Calculated properties

Formula  Space group  System  Functional  Remark  Result
neutral Ne atom interacting with a neutral Re atom in vacuum  -  lowest state found, E_int/V_nn, with V_nn the nuclear repulsion energy  scalar-relativistic r²SCAN  not checked against measurements  screening function (0.25 Å apart) 0.166; screening function (0.3 Å apart) 0.128; screening function (0.35 Å apart) 0.0990; screening function (0.4 Å apart) 0.0783; screening function (0.45 Å apart) 0.0629; screening function (0.5 Å apart) 0.0508
non-crystalline In–Ga–Zn oxide with [In]:[Ga]:[Zn] = 2:1:1  -  Ga atom (bonded to 4 O at 1.87 to 1.93 Å), melt-quench model no. 3, without defects  LAK on r²SCAN geometries  such values missed their lab check; a learned potential made the glass  quadrupole coupling C_Q of ⁷¹Ga 26.6 MHz
neutral Be atom interacting with a neutral S atom in vacuum  -  lowest state identified, atoms colliding head-on, vs. initial relative kinetic energy  scalar-relativistic r²SCAN  not checked against measurements  distance of closest approach (at 1000 eV) 0.2571 Å; distance of closest approach (at 3000 eV) 0.1374 Å
single Al interstitial in amorphous SiO2 containing one OH group for every six Si atoms  -  defect charge +2, E_F at mid-gap, mean over cells (lowest-energy site in each)  r²SCAN+rVV10 on r²SCAN geometries  not checked against measurements; the glass is a bond-switching model  solution energy (against bulk Al) 1.78 eV; solution energy (against a free Al atom) -1.96 eV
Rh  Fm-3m  free-standing 1.06 nm diameter [111] nanowire, 42 atoms per repeat  r2SCAN  not checked against measurements; magnetic here, unlike the bulk, perhaps spuriously  excess energy over the bulk crystal (0 K) 0.888 eV/atom; excess energy per nominal surface area (0 K) 2.73 J/m²
gas-phase reaction GeCl4(PMe3) → GeCl4 + PMe3  -  -  a collision-limit estimate on r²SCAN-D4//PBE0-D3(BJ)  not checked against measurements; at the collision or kT/h limit  log10 of an upper bound on the high-pressure rate constant in s⁻¹ (200 °C) 13.0
diamond cubic Si  -  interstitial Re, net spin moment: 0 μB for charge +1, 1 μB for charge 0  r2SCAN  such energies were too low in their lab check  vertical emission energy if radiative (electron capture at charge +1) 0.26 eV; vertical photoionization energy (electron release from charge 0) 0.30 eV; vertical emission energy if radiative (hole capture at charge 0) 0.47 eV; vertical photoionization energy (hole release from charge +1) 0.51 eV
InGaZnO4 quenched into the amorphous state at 3 K ps⁻¹  -  O atom (bonded to 2 Ga and 1 Zn; 2.76 Å from the defect) at an O vacancy (charge 0; the missing O was bonded to 1 Ga and 3 Zn; nearest metals Ga at 1.6 Å, Zn at 1.8 Å, Zn at 1.8 Å, Zn at 3.1 Å and Ga at 3.4 Å)  r2SCAN  such values missed their lab check; a learned potential made the glass  quadrupole coupling C_Q of ¹⁷O 4.99 MHz; field-gradient asymmetry η 0.33
MoCp(CO)3 adsorbed on Mo(110)  -  -  RPBE//rev-vdW-DF2  the same calculation in rev-vdW-DF2 missed its lab check  formation energy (against Mo(s), CH4(g), H2O(g) and H2(g)) 8.74 eV
reaction TiF* + H* → Ti* + HF* on Si-terminated C49-TiSi2(021) (axes a < c < b)  -  -  harmonic transition-state theory on r²SCAN+rVV10//rev-vdW-DF2  the same calculation in rev-vdW-DF2 missed its lab check on barriers; only an estimate, as no saddle converged  log10 of the forward rate constant in s⁻¹ (200 °C, per site at unit coverages) -19.2; log10 of the forward rate constant in s⁻¹ (300 °C, per site at unit coverages) -13.7; log10 of the forward rate constant in s⁻¹ (400 °C, per site at unit coverages) -9.7; log10 of the backward rate constant in s⁻¹ (300 °C, per site at unit coverages) 8.3
F-terminated monoclinic HfO2(001) (7.6 bridging F/nm²)  -  surface O atom (bonded to 2 Hf; 0.2 Å below the surface's top heavy atom; one of 4 alike)  r²SCAN+rVV10  one of several forms of this termination; the surface is metastable, as it has a lower form  shortest bond length O-Hf 1.92 Å; longest bond length O-Hf 1.96 Å
rutile GeO2  -  complex formed by substitutional As on the Ge site and an O-site vacancy, lowest-energy configuration for each charge state  r2SCAN  not checked against measurements  lowest principal value of the elastic dipole (positive if it expands the crystal) (charge -1, Fermi level at the valence band top) 8.4 eV; middle principal value of the elastic dipole (positive if it expands the crystal) (charge -1, Fermi level at the valence band top) 10.9 eV; highest principal value of the elastic dipole (positive if it expands the crystal) (charge -1, Fermi level at the valence band top) 12.4 eV